Simulation summary

Task: estimate the r2SCAN on HSE06 geometries result for the Ge–Be complex (Ge_{Al}–Be_{Al}) in wurtzite AlN (charge +1, spin 1/2, about C1 symmetry, nucleus: N with 4 Al at 1.89 to 1.90 Å, 2.89 Å from the atom with the most spin) (remark: in a test radical the isotropic part was over 25% off the all-electron value).
Answer: ¹⁴N isotropic hyperfine coupling constant 4.50 MHz and dipolar hyperfine coupling T of ¹⁴N (A∥ = A_iso + 2T) 2.91 MHz